Relaxed structures from a DFT study of these cases:
- MoF6 adsorbed on TiN(111), with a full layer of NH in the places of the next N
- the reaction MoF6 → MoF5* + F* on TiN(111), with a full layer of NH in the places of the next N
- the reaction N-H* + MoF6 → N-MoF5* + HF on TiN(111), with a full layer of NH in the places of the next N

They can include metastable forms and reference structures, such as a clean host or a free molecule. Learned potentials proposed many of the starting structures, and made any amorphous part.

A slab (F6H12MoN48O12Ti48), relaxed in r2SCAN+rVV10 with the first 48 atoms held:
127
Lattice="10.3475 0 0 -5.1737 8.9612 0 0 0 27.5" pbc="T T F"
O 1.725 0 6
O 6.898 0 6
O -0.862 1.494 6
O 4.312 1.494 6
O 1.725 2.987 6
O 6.898 2.987 6
O -0.862 4.481 6
O 4.312 4.481 6
O -3.449 5.974 6
O 1.725 5.974 6
O -0.862 7.468 6
O 4.312 7.468 6
Ti 3.449 0 6.95
Ti 8.623 0 6.95
Ti 0.862 1.494 6.95
Ti 6.036 1.494 6.95
Ti -1.725 2.987 6.95
Ti 3.449 2.987 6.95
Ti 0.862 4.481 6.95
Ti 6.036 4.481 6.95
Ti -1.725 5.974 6.95
Ti 3.449 5.974 6.95
Ti -4.312 7.468 6.95
Ti 0.862 7.468 6.95
N 0 0 8.17
N 5.174 0 8.17
N 2.587 1.494 8.17
N 7.761 1.494 8.17
N 0 2.987 8.17
N 5.174 2.987 8.17
N -2.587 4.481 8.17
N 2.587 4.481 8.17
N 0 5.974 8.17
N 5.174 5.974 8.17
N -2.587 7.468 8.17
N 2.587 7.468 8.17
Ti 1.725 0 9.389
Ti 6.898 0 9.389
Ti -0.862 1.494 9.389
Ti 4.312 1.494 9.389
Ti 1.725 2.987 9.389
Ti 6.898 2.987 9.389
Ti -0.862 4.481 9.389
Ti 4.312 4.481 9.389
Ti -3.449 5.974 9.389
Ti 1.725 5.974 9.389
Ti -0.862 7.468 9.389
Ti 4.312 7.468 9.389
N 0.863 1.489 10.612
N 6.036 1.495 10.612
N -1.718 2.977 10.598
N 3.456 2.999 10.598
N 0.863 4.481 10.612
N 6.036 4.487 10.613
N -1.729 5.978 10.612
N 3.455 5.978 10.612
N -4.311 7.468 10.611
N 0.85 7.468 10.598
N -1.729 8.959 10.612
N 3.455 8.959 10.612
Ti 2.611 1.535 11.801
Ti 7.777 1.494 11.832
Ti -0.006 2.975 11.832
Ti 5.168 3.003 11.833
Ti -2.563 4.443 11.8
Ti 2.604 4.484 11.833
Ti -0.008 5.989 11.832
Ti 2.542 7.47 11.8
Ti -0.008 8.95 11.832
Ti 5.199 6.018 11.88
Ti -2.634 7.469 11.879
Ti -5.148 8.921 11.879
N 1.744 0.033 13.02
N -0.858 1.488 13.048
N 4.306 1.497 13.046
N 1.73 2.984 13.046
N 6.904 2.993 13.046
N -0.867 4.48 13.046
N 4.316 4.488 13.049
N -3.429 5.942 13.019
N 1.727 5.981 13.046
N -0.869 7.469 13.048
N 4.274 7.469 13.019
N 1.726 8.957 13.046
Ti 3.404 0.001 14.239
Ti 0.886 1.455 14.239
Ti 6.06 4.525 14.241
Ti -1.769 5.976 14.239
Ti 3.475 6.017 14.241
Ti 3.474 8.923 14.239
Ti 6.037 1.495 14.277
Ti -1.718 2.979 14.326
Ti 3.456 2.999 14.329
Ti 0.863 4.482 14.277
Ti 0.852 7.469 14.326
N 5.167 0.006 15.337
N 2.592 1.502 15.34
N 7.761 1.486 15.338
N 0.009 2.984 15.338
N 5.183 2.994 15.338
N -2.581 4.475 15.34
N 2.588 4.492 15.338
N -0.006 5.971 15.338
N 2.579 7.469 15.34
N -0.039 0.067 15.494
N 5.139 5.915 15.492
N -2.509 7.468 15.495
Ti -4.306 7.476 16.189
H -0.337 0.593 16.319
H 4.837 5.391 16.316
H -1.904 7.471 16.319
H 5.144 0.078 16.35
H 2.538 1.408 16.351
H 7.71 1.431 16.351
H 0.083 3.001 16.35
H 5.258 2.975 16.351
H 2.534 4.548 16.351
H -2.627 4.556 16.352
H -0.029 5.899 16.351
H 2.671 7.471 16.352
F 6.708 6.247 17.785
F 4.643 7.442 17.787
F -3.596 8.708 17.755
Mo -4.3 7.487 19.255
F -2.596 7.264 19.896
F 4.991 8.834 19.911
F 5.371 6.289 20.525

A slab (F6H12MoN48O12Ti48), relaxed in r2SCAN+rVV10 with the first 48 atoms held:
127
Lattice="10.3475 0 0 -5.1737 8.9612 0 0 0 27.5" pbc="T T F"
O 1.725 0 6
O 6.898 0 6
O -0.862 1.494 6
O 4.312 1.494 6
O 1.725 2.987 6
O 6.898 2.987 6
O -0.862 4.481 6
O 4.312 4.481 6
O -3.449 5.974 6
O 1.725 5.974 6
O -0.862 7.468 6
O 4.312 7.468 6
Ti 3.449 0 6.95
Ti 8.623 0 6.95
Ti 0.862 1.494 6.95
Ti 6.036 1.494 6.95
Ti -1.725 2.987 6.95
Ti 3.449 2.987 6.95
Ti 0.862 4.481 6.95
Ti 6.036 4.481 6.95
Ti -1.725 5.974 6.95
Ti 3.449 5.974 6.95
Ti -4.312 7.468 6.95
Ti 0.862 7.468 6.95
N 0 0 8.17
N 5.174 0 8.17
N 2.587 1.494 8.17
N 7.761 1.494 8.17
N 0 2.987 8.17
N 5.174 2.987 8.17
N -2.587 4.481 8.17
N 2.587 4.481 8.17
N 0 5.974 8.17
N 5.174 5.974 8.17
N -2.587 7.468 8.17
N 2.587 7.468 8.17
Ti 1.725 0 9.389
Ti 6.898 0 9.389
Ti -0.862 1.494 9.389
Ti 4.312 1.494 9.389
Ti 1.725 2.987 9.389
Ti 6.898 2.987 9.389
Ti -0.862 4.481 9.389
Ti 4.312 4.481 9.389
Ti -3.449 5.974 9.389
Ti 1.725 5.974 9.389
Ti -0.862 7.468 9.389
Ti 4.312 7.468 9.389
N 3.451 0.001 10.608
N 8.621 0.001 10.61
N 0.863 1.495 10.608
N 6.036 1.495 10.612
N -1.725 2.987 10.611
N 3.451 2.99 10.61
N 0.864 4.481 10.612
N 6.037 4.481 10.611
N -1.723 5.973 10.61
N 3.449 5.976 10.611
N -4.311 7.468 10.609
N 0.863 7.467 10.611
Ti -0.002 0.002 11.822
Ti 5.174 0.001 11.83
Ti 2.589 1.496 11.821
Ti 7.759 1.494 11.834
Ti 0 2.988 11.831
Ti 5.176 2.992 11.834
Ti -2.584 4.48 11.833
Ti 2.59 4.484 11.835
Ti 0.002 5.973 11.834
Ti 5.175 5.975 11.83
Ti -2.584 7.467 11.821
Ti 2.585 7.471 11.834
N 1.725 0 13.035
N -0.864 1.495 13.047
N 4.313 1.495 13.047
N 1.725 2.989 13.047
N -3.448 5.973 13.046
N -0.861 7.468 13.047
N 4.311 7.468 13.047
N 6.898 0.001 13.055
N 6.899 2.988 13.057
N -0.861 4.48 13.056
N 4.313 4.482 13.056
N 1.725 5.975 13.057
Ti 3.45 0 14.279
Ti 8.635 0.003 14.295
Ti 0.865 1.495 14.278
Ti 6.04 1.489 14.301
Ti -1.722 2.994 14.301
Ti 3.445 2.98 14.294
Ti 0.857 4.483 14.303
Ti 6.03 4.481 14.303
Ti -1.73 5.984 14.292
Ti 3.452 5.971 14.302
Ti -4.31 7.471 14.28
Ti 0.867 7.473 14.301
N 0.004 0.001 15.333
N 2.587 1.492 15.332
N -2.588 7.471 15.331
N 5.172 0 15.35
N 7.766 1.495 15.355
N 0.002 2.986 15.351
N 5.172 2.983 15.355
N -2.589 4.486 15.355
N 2.585 4.477 15.354
N -0.002 5.98 15.354
N 5.176 5.977 15.35
N 2.593 7.469 15.354
H 0.082 0.003 16.348
H 2.546 1.425 16.347
H -2.62 7.537 16.347
H 5.049 0.001 16.361
H 7.784 1.483 16.37
H 0.063 2.878 16.361
H 5.151 2.972 16.37
H -2.587 4.511 16.37
H 2.589 4.454 16.369
H -0.027 5.992 16.37
H 5.239 6.087 16.36
H 2.611 7.485 16.37
F 0.983 1.296 17.941
F -4.202 7.635 17.94
F -1.924 8.936 17.927
Mo -3.432 8.942 19.094
F 2.528 1.318 20.098
F -2.657 7.597 20.097
F -4.971 8.947 20.117

A slab (F6H12MoN48O12Ti48), relaxed in r2SCAN+rVV10 with the first 48 atoms held:
127
Lattice="10.3475 0 0 -5.1737 8.9612 0 0 0 27.5" pbc="T T F"
O 1.725 0 6
O 6.898 0 6
O -0.862 1.494 6
O 4.312 1.494 6
O 1.725 2.987 6
O 6.898 2.987 6
O -0.862 4.481 6
O 4.312 4.481 6
O -3.449 5.974 6
O 1.725 5.974 6
O -0.862 7.468 6
O 4.312 7.468 6
Ti 3.449 0 6.95
Ti 8.623 0 6.95
Ti 0.862 1.494 6.95
Ti 6.036 1.494 6.95
Ti -1.725 2.987 6.95
Ti 3.449 2.987 6.95
Ti 0.862 4.481 6.95
Ti 6.036 4.481 6.95
Ti -1.725 5.974 6.95
Ti 3.449 5.974 6.95
Ti -4.312 7.468 6.95
Ti 0.862 7.468 6.95
N 0 0 8.17
N 5.174 0 8.17
N 2.587 1.494 8.17
N 7.761 1.494 8.17
N 0 2.987 8.17
N 5.174 2.987 8.17
N -2.587 4.481 8.17
N 2.587 4.481 8.17
N 0 5.974 8.17
N 5.174 5.974 8.17
N -2.587 7.468 8.17
N 2.587 7.468 8.17
Ti 1.725 0 9.389
Ti 6.898 0 9.389
Ti -0.862 1.494 9.389
Ti 4.312 1.494 9.389
Ti 1.725 2.987 9.389
Ti 6.898 2.987 9.389
Ti -0.862 4.481 9.389
Ti 4.312 4.481 9.389
Ti -3.449 5.974 9.389
Ti 1.725 5.974 9.389
Ti -0.862 7.468 9.389
Ti 4.312 7.468 9.389
N 3.45 0.002 10.61
N 8.623 0.001 10.612
N 0.864 1.494 10.611
N 6.037 1.495 10.611
N -1.724 2.986 10.61
N 3.45 2.988 10.612
N 0.864 4.48 10.61
N 6.035 4.481 10.61
N -1.724 5.975 10.607
N 3.449 5.975 10.611
N -4.313 7.469 10.61
N 0.864 7.47 10.61
Ti 0.001 0.001 11.834
Ti 5.176 0.005 11.831
Ti 2.588 1.494 11.834
Ti 7.762 1.495 11.834
Ti 0.003 2.985 11.831
Ti 5.175 2.989 11.834
Ti -2.586 4.482 11.82
Ti 2.587 4.482 11.835
Ti 0.001 5.976 11.821
Ti 5.172 5.975 11.831
Ti -2.586 7.469 11.821
Ti 2.588 7.47 11.834
N -0.862 4.481 13.04
N -3.449 5.974 13.04
N -0.862 7.469 13.04
N 1.725 0.002 13.051
N 6.898 0.002 13.054
N -0.861 1.495 13.054
N 4.313 1.494 13.055
N 1.724 2.987 13.055
N 6.898 2.987 13.051
N 4.312 4.482 13.055
N 1.726 5.975 13.051
N 4.312 7.467 13.054
Ti 8.624 0.002 14.296
Ti 0.857 1.508 14.307
Ti 6.03 1.482 14.307
Ti 3.45 2.988 14.296
Ti 8.618 2.991 14.289
Ti 0.864 4.488 14.292
Ti 6.041 4.478 14.292
Ti -1.724 5.975 14.276
Ti 3.464 5.976 14.308
Ti -4.306 7.474 14.289
Ti 0.864 7.462 14.289
Ti -1.729 8.959 14.291
N -2.586 4.483 15.334
N -0.001 5.975 15.334
N -2.585 7.467 15.333
N 0.002 0.002 15.354
N 2.587 1.494 15.354
N 7.761 1.495 15.354
N -0.004 2.996 15.353
N 5.175 2.987 15.354
N 2.588 4.483 15.354
N 5.183 5.975 15.352
N 2.588 7.468 15.354
N -0.003 8.954 15.353
H -2.541 4.547 16.349
H -0.08 5.979 16.349
H -2.552 7.397 16.349
H 2.595 1.47 16.369
H 7.77 1.52 16.369
H 5.193 3.006 16.369
H -0.064 3.097 16.363
H 2.563 4.488 16.369
H 5.303 5.978 16.363
H 2.561 7.464 16.369
H -5.156 8.944 16.369
H -0.062 8.851 16.363
F -0.99 4.663 17.928
F -3.244 6.007 17.926
F -0.951 7.286 17.926
Mo -1.729 5.986 19.084
F -2.522 4.657 20.092
F -0.181 5.964 20.093
F -2.484 7.34 20.09

A slab (F6H12MoN48O12Ti48), relaxed in r2SCAN+rVV10 with the first 48 atoms held:
127
Lattice="10.3475 0 0 -5.1737 8.9612 0 0 0 27.5" pbc="T T F"
O 1.725 0 6
O 6.898 0 6
O -0.862 1.494 6
O 4.312 1.494 6
O 1.725 2.987 6
O 6.898 2.987 6
O -0.862 4.481 6
O 4.312 4.481 6
O -3.449 5.974 6
O 1.725 5.974 6
O -0.862 7.468 6
O 4.312 7.468 6
Ti 3.449 0 6.95
Ti 8.623 0 6.95
Ti 0.862 1.494 6.95
Ti 6.036 1.494 6.95
Ti -1.725 2.987 6.95
Ti 3.449 2.987 6.95
Ti 0.862 4.481 6.95
Ti 6.036 4.481 6.95
Ti -1.725 5.974 6.95
Ti 3.449 5.974 6.95
Ti -4.312 7.468 6.95
Ti 0.862 7.468 6.95
N 0 0 8.17
N 5.174 0 8.17
N 2.587 1.494 8.17
N 7.761 1.494 8.17
N 0 2.987 8.17
N 5.174 2.987 8.17
N -2.587 4.481 8.17
N 2.587 4.481 8.17
N 0 5.974 8.17
N 5.174 5.974 8.17
N -2.587 7.468 8.17
N 2.587 7.468 8.17
Ti 1.725 0 9.389
Ti 6.898 0 9.389
Ti -0.862 1.494 9.389
Ti 4.312 1.494 9.389
Ti 1.725 2.987 9.389
Ti 6.898 2.987 9.389
Ti -0.862 4.481 9.389
Ti 4.312 4.481 9.389
Ti -3.449 5.974 9.389
Ti 1.725 5.974 9.389
Ti -0.862 7.468 9.389
Ti 4.312 7.468 9.389
N 3.437 0.001 10.598
N 8.623 0.001 10.611
N 0.858 1.492 10.612
N 6.042 1.492 10.612
N 3.45 2.988 10.612
N 8.624 2.982 10.612
N 0.87 4.493 10.598
N 6.043 4.47 10.598
N -1.724 5.975 10.612
N 3.45 5.981 10.612
N 0.868 7.471 10.612
N 6.032 7.472 10.612
Ti 5.129 0.002 11.8
Ti 2.579 1.482 11.832
Ti 0.024 3.028 11.801
Ti 5.19 2.987 11.832
Ti 2.581 4.497 11.833
Ti 7.755 4.468 11.832
Ti 5.198 5.937 11.8
Ti 0.017 5.977 11.833
Ti -2.595 7.482 11.832
Ti 10.3 0.002 11.879
Ti 7.786 1.453 11.879
Ti 2.612 7.512 11.88
N 1.718 0.001 13.048
N 6.861 0.001 13.019
N -0.843 1.527 13.02
N 4.313 1.489 13.046
N 1.719 2.99 13.046
N 6.903 2.982 13.048
N -0.857 4.478 13.046
N 4.317 4.486 13.046
N 1.729 5.982 13.049
N 6.894 5.973 13.046
N 4.331 7.436 13.019
N -0.86 7.475 13.046
Ti 0.817 1.495 14.239
Ti 6.06 1.456 14.239
Ti -1.701 2.948 14.239
Ti 3.473 6.018 14.24
Ti 0.888 7.511 14.24
Ti 5.991 7.47 14.239
Ti 3.439 0.002 14.326
Ti 3.45 2.989 14.277
Ti 0.869 4.492 14.329
Ti 6.043 4.472 14.326
Ti -1.724 5.976 14.277
N 5.166 0.002 15.34
N 2.58 1.499 15.337
N 0.005 2.996 15.34
N 5.174 2.98 15.338
N -2.578 4.478 15.337
N 2.596 4.487 15.338
N 0.001 5.985 15.338
N 5.179 5.968 15.34
N -2.593 7.464 15.338
N 0.078 0 15.494
N 7.722 1.561 15.495
N 2.553 7.408 15.491
Ti 8.628 0.008 16.189
H 0.682 0.003 16.319
H 7.423 2.086 16.319
H 2.25 6.885 16.315
H 5.26 0.002 16.352
H 2.557 1.572 16.35
H -0.049 2.903 16.351
H 5.123 2.924 16.351
H -2.504 4.494 16.35
H 2.672 4.469 16.351
H -0.052 6.042 16.351
H 5.133 6.05 16.352
H -2.616 7.392 16.351
F 9.337 1.235 17.756
F 4.121 7.738 17.784
F 2.053 8.928 17.784
Mo 8.63 0.013 19.254
F 7.58 1.368 19.903
F 5.153 8.738 19.908
F 2.763 7.779 20.519

A slab (F6H12MoN48O12Ti48), relaxed in r2SCAN+rVV10 with the first 48 atoms held:
127
Lattice="10.3475 0 0 -5.1737 8.9612 0 0 0 27.5" pbc="T T F"
O 1.725 0 6
O 6.898 0 6
O -0.862 1.494 6
O 4.312 1.494 6
O 1.725 2.987 6
O 6.898 2.987 6
O -0.862 4.481 6
O 4.312 4.481 6
O -3.449 5.974 6
O 1.725 5.974 6
O -0.862 7.468 6
O 4.312 7.468 6
Ti 3.449 0 6.95
Ti 8.623 0 6.95
Ti 0.862 1.494 6.95
Ti 6.036 1.494 6.95
Ti -1.725 2.987 6.95
Ti 3.449 2.987 6.95
Ti 0.862 4.481 6.95
Ti 6.036 4.481 6.95
Ti -1.725 5.974 6.95
Ti 3.449 5.974 6.95
Ti -4.312 7.468 6.95
Ti 0.862 7.468 6.95
N 0 0 8.17
N 5.174 0 8.17
N 2.587 1.494 8.17
N 7.761 1.494 8.17
N 0 2.987 8.17
N 5.174 2.987 8.17
N -2.587 4.481 8.17
N 2.587 4.481 8.17
N 0 5.974 8.17
N 5.174 5.974 8.17
N -2.587 7.468 8.17
N 2.587 7.468 8.17
Ti 1.725 0 9.389
Ti 6.898 0 9.389
Ti -0.862 1.494 9.389
Ti 4.312 1.494 9.389
Ti 1.725 2.987 9.389
Ti 6.898 2.987 9.389
Ti -0.862 4.481 9.389
Ti 4.312 4.481 9.389
Ti -3.449 5.974 9.389
Ti 1.725 5.974 9.389
Ti -0.862 7.468 9.389
Ti 4.312 7.468 9.389
N 3.45 0.002 10.61
N 8.623 0.001 10.612
N 0.863 1.493 10.611
N 6.037 1.495 10.611
N -1.724 2.986 10.61
N 3.45 2.988 10.612
N 0.864 4.48 10.61
N 6.035 4.481 10.61
N -1.724 5.975 10.607
N 3.449 5.975 10.611
N -4.313 7.469 10.61
N 0.864 7.47 10.61
Ti 0.001 0.001 11.835
Ti 5.176 0.005 11.831
Ti 2.588 1.494 11.835
Ti 7.762 1.495 11.835
Ti 0.003 2.985 11.831
Ti 5.175 2.989 11.835
Ti -2.586 4.483 11.821
Ti 2.587 4.482 11.834
Ti 0.001 5.976 11.82
Ti 5.171 5.976 11.831
Ti -2.586 7.469 11.821
Ti 2.588 7.469 11.834
N -0.862 4.481 13.039
N -3.449 5.975 13.04
N -0.862 7.468 13.04
N 1.724 0.002 13.051
N 6.898 0.001 13.054
N -0.861 1.495 13.054
N 4.313 1.494 13.054
N 1.724 2.987 13.054
N 6.898 2.986 13.051
N 4.312 4.483 13.055
N 1.727 5.975 13.05
N 4.312 7.467 13.055
Ti 3.444 -0.001 14.29
Ti 8.623 0.001 14.297
Ti 0.855 1.507 14.308
Ti 6.029 1.483 14.308
Ti 3.45 2.989 14.296
Ti 8.618 2.991 14.29
Ti 0.864 4.488 14.289
Ti 6.043 4.479 14.29
Ti -1.722 5.976 14.277
Ti 3.465 5.976 14.307
Ti -4.304 7.472 14.29
Ti 0.864 7.463 14.289
N -2.585 4.483 15.334
N 0 5.975 15.332
N -2.585 7.467 15.334
N 0.001 0.002 15.354
N 2.586 1.494 15.353
N 7.76 1.495 15.353
N -0.004 2.996 15.352
N 5.175 2.987 15.354
N 2.587 4.483 15.354
N 5.184 5.975 15.353
N 2.588 7.467 15.354
N -0.004 8.954 15.352
H -2.546 4.55 16.349
H -0.075 5.977 16.348
H -2.544 7.4 16.349
H 2.594 1.469 16.369
H 7.77 1.523 16.369
H 5.19 3.008 16.369
H -0.061 3.103 16.362
H 2.558 4.489 16.369
H 5.307 5.975 16.364
H 2.558 7.462 16.369
H -5.156 8.943 16.37
H -0.061 8.85 16.363
F -0.948 4.655 17.92
F -3.216 5.971 17.938
F -0.944 7.282 17.922
Mo -1.692 5.969 19.084
F -2.46 4.63 20.1
F -0.133 5.966 20.075
F -2.453 7.31 20.103

A slab (F6H12MoN48O12Ti48, net moment 1 μB), relaxed in r2SCAN+rVV10 with the first 48 atoms held:
127
Lattice="10.3475 0 0 -5.1737 8.9612 0 0 0 27.5" pbc="T T F"
O 1.725 0 6
O 6.898 0 6
O -0.862 1.494 6
O 4.312 1.494 6
O 1.725 2.987 6
O 6.898 2.987 6
O -0.862 4.481 6
O 4.312 4.481 6
O -3.449 5.974 6
O 1.725 5.974 6
O -0.862 7.468 6
O 4.312 7.468 6
Ti 3.449 0 6.95
Ti 8.623 0 6.95
Ti 0.862 1.494 6.95
Ti 6.036 1.494 6.95
Ti -1.725 2.987 6.95
Ti 3.449 2.987 6.95
Ti 0.862 4.481 6.95
Ti 6.036 4.481 6.95
Ti -1.725 5.974 6.95
Ti 3.449 5.974 6.95
Ti -4.312 7.468 6.95
Ti 0.862 7.468 6.95
N 0 0 8.17
N 5.174 0 8.17
N 2.587 1.494 8.17
N 7.761 1.494 8.17
N 0 2.987 8.17
N 5.174 2.987 8.17
N -2.587 4.481 8.17
N 2.587 4.481 8.17
N 0 5.974 8.17
N 5.174 5.974 8.17
N -2.587 7.468 8.17
N 2.587 7.468 8.17
Ti 1.725 0 9.389
Ti 6.898 0 9.389
Ti -0.862 1.494 9.389
Ti 4.312 1.494 9.389
Ti 1.725 2.987 9.389
Ti 6.898 2.987 9.389
Ti -0.862 4.481 9.389
Ti 4.312 4.481 9.389
Ti -3.449 5.974 9.389
Ti 1.725 5.974 9.389
Ti -0.862 7.468 9.389
Ti 4.312 7.468 9.389
N 3.451 0.003 10.61
N 8.623 0.001 10.612
N 0.864 1.493 10.611
N 6.037 1.495 10.611
N -1.723 2.986 10.61
N 3.45 2.988 10.613
N 0.864 4.48 10.609
N 6.034 4.481 10.61
N -1.724 5.975 10.606
N 3.448 5.975 10.611
N -4.313 7.469 10.609
N 0.864 7.47 10.61
Ti 0.001 0.001 11.834
Ti 5.177 0.006 11.83
Ti 2.588 1.494 11.835
Ti 7.762 1.495 11.835
Ti 0.004 2.985 11.83
Ti 5.176 2.989 11.834
Ti -2.586 4.482 11.817
Ti 2.587 4.482 11.835
Ti 0.001 5.975 11.818
Ti 5.17 5.975 11.829
Ti -2.586 7.47 11.817
Ti 2.588 7.469 11.835
N -0.862 4.481 13.037
N -3.448 5.974 13.035
N -0.862 7.469 13.037
N 1.725 0.002 13.05
N 6.898 0.002 13.055
N -0.861 1.495 13.055
N 4.313 1.494 13.056
N 1.724 2.987 13.055
N 6.898 2.987 13.051
N 4.312 4.483 13.055
N 1.727 5.975 13.051
N 4.311 7.467 13.055
Ti 8.624 0.003 14.299
Ti 0.854 1.511 14.312
Ti 6.028 1.479 14.312
Ti 3.45 2.988 14.298
Ti 8.616 2.993 14.292
Ti 0.865 4.49 14.293
Ti 6.042 4.477 14.291
Ti -1.724 5.976 14.274
Ti 3.47 5.976 14.315
Ti -4.305 7.475 14.288
Ti 0.865 7.461 14.29
Ti -1.732 8.958 14.294
N -2.586 4.485 15.329
N 0 5.975 15.327
N -2.586 7.466 15.328
N 0.002 0.002 15.353
N 2.586 1.494 15.354
N 7.76 1.495 15.354
N -0.005 2.998 15.352
N 5.175 2.987 15.353
N 2.588 4.483 15.354
N 5.187 5.976 15.352
N 2.588 7.467 15.354
N -0.004 8.952 15.352
H -2.541 4.582 16.343
H -0.1 5.979 16.342
H -2.56 7.361 16.342
H 2.597 1.463 16.37
H 7.77 1.527 16.369
H 5.199 3.015 16.369
H -0.074 3.121 16.361
H 2.558 4.49 16.37
H 5.346 5.979 16.359
H 2.555 7.462 16.369
H -0.074 8.826 16.361
H -5.148 8.934 16.368
F -0.963 4.691 17.847
F -3.278 6.011 17.839
F -0.927 7.268 17.848
Mo -1.74 5.99 19.03
F -2.485 4.565 19.926
F -2.445 7.436 19.927
F -0.237 5.968 20.136

A slab (F5H11MoN48O12Ti48, net moment 0.9 μB), relaxed in r2SCAN+rVV10 with the first 48 atoms held:
125
Lattice="10.3475 0 0 -5.1737 8.9612 0 0 0 27.5" pbc="T T F"
O 1.725 0 6
O 6.898 0 6
O -0.862 1.494 6
O 4.312 1.494 6
O 1.725 2.987 6
O 6.898 2.987 6
O -0.862 4.481 6
O 4.312 4.481 6
O -3.449 5.974 6
O 1.725 5.974 6
O -0.862 7.468 6
O 4.312 7.468 6
Ti 3.449 0 6.95
Ti 8.623 0 6.95
Ti 0.862 1.494 6.95
Ti 6.036 1.494 6.95
Ti -1.725 2.987 6.95
Ti 3.449 2.987 6.95
Ti 0.862 4.481 6.95
Ti 6.036 4.481 6.95
Ti -1.725 5.974 6.95
Ti 3.449 5.974 6.95
Ti -4.312 7.468 6.95
Ti 0.862 7.468 6.95
N 0 0 8.17
N 5.174 0 8.17
N 2.587 1.494 8.17
N 7.761 1.494 8.17
N 0 2.987 8.17
N 5.174 2.987 8.17
N -2.587 4.481 8.17
N 2.587 4.481 8.17
N 0 5.974 8.17
N 5.174 5.974 8.17
N -2.587 7.468 8.17
N 2.587 7.468 8.17
Ti 1.725 0 9.389
Ti 6.898 0 9.389
Ti -0.862 1.494 9.389
Ti 4.312 1.494 9.389
Ti 1.725 2.987 9.389
Ti 6.898 2.987 9.389
Ti -0.862 4.481 9.389
Ti 4.312 4.481 9.389
Ti -3.449 5.974 9.389
Ti 1.725 5.974 9.389
Ti -0.862 7.468 9.389
Ti 4.312 7.468 9.389
N 8.626 0.001 10.611
N 0.862 1.497 10.61
N 6.035 1.492 10.61
N -1.724 2.991 10.61
N 3.449 2.985 10.61
N 0.862 4.484 10.611
N 6.036 4.479 10.61
N -1.726 5.977 10.611
N 3.452 5.975 10.611
N -4.309 7.468 10.61
N 0.864 7.468 10.61
N -1.726 8.959 10.611
Ti 5.169 0 11.831
Ti 2.59 1.491 11.83
Ti 7.761 1.499 11.824
Ti 0.001 2.987 11.827
Ti 5.175 2.989 11.826
Ti -2.585 4.485 11.829
Ti 2.591 4.479 11.824
Ti -0.006 5.979 11.831
Ti 5.18 5.977 11.83
Ti -2.586 7.469 11.833
Ti 2.586 7.469 11.825
Ti -5.165 8.96 11.831
N 6.899 0 13.044
N -0.863 1.497 13.045
N 1.725 2.986 13.047
N 6.898 2.988 13.047
N 4.31 4.479 13.046
N 1.727 5.975 13.044
N 4.325 7.467 13.05
N 4.306 1.485 13.051
N -0.87 4.491 13.052
N -3.444 5.982 13.051
N -0.869 7.469 13.051
N -3.443 8.956 13.052
Ti 8.636 0.009 14.293
Ti 0.862 1.5 14.289
Ti 6.032 1.485 14.293
Ti -1.729 3.003 14.305
Ti 3.447 2.975 14.299
Ti 0.863 4.494 14.293
Ti 6.032 4.474 14.276
Ti -1.73 5.977 14.31
Ti 3.463 5.974 14.301
Ti -4.312 7.467 14.313
Ti 0.865 7.471 14.299
Ti -1.731 8.953 14.305
N 10.33 0.011 15.31
N 2.578 1.501 15.346
N 7.762 1.497 15.343
N 0.001 2.995 15.345
N 5.173 2.981 15.347
N 2.589 4.48 15.343
N 7.757 4.474 15.346
N 0.024 5.973 15.31
N 5.159 5.968 15.327
N 2.593 7.47 15.339
N 0.022 8.959 15.325
N -2.587 7.469 15.521
H 5.04 0.02 16.337
H 5.334 5.945 16.336
H -0.124 6.008 16.327
H -5.029 8.947 16.324
H 2.611 1.415 16.362
H 7.757 1.491 16.359
H 0.011 2.991 16.361
H 5.184 2.993 16.364
H 2.587 4.482 16.36
H 7.684 4.574 16.359
H 2.591 7.476 16.356
Mo -2.563 7.479 17.482
F 3.791 0.036 17.642
F 6.621 5.937 17.592
F -1.068 6.279 17.689
F -4.029 8.723 17.651
F -2.61 7.463 19.347
